DFT results

TaN (P-6m2), dissolved Si, rich limits set by the pure elements or spontaneous vacancies, ignoring other compounds / r2SCAN meta-GGA (remark: this method missed its lab check; may not be converged with the cell's size; this route is in doubt) / equilibrium activation energy of diffusion by N vacancies, from its most stable site (Ta-rich) 6.60 eV / equilibrium activation energy of diffusion by N vacancies, from its most stable site (N-rich) 13.80 eV
cubic TiN (titanium nitride) (Fm-3m), Au impurity, rich limits set by the pure elements or spontaneous vacancies, ignoring other compounds / RPBE on r2SCAN geometries (remark: the same calculation in r2SCAN missed its lab check) / equilibrium activation energy of diffusion by N vacancies, from its most stable site (Ti-rich) 3.05 eV / equilibrium activation energy of diffusion by N vacancies, from its most stable site (N-rich) 6.65 eV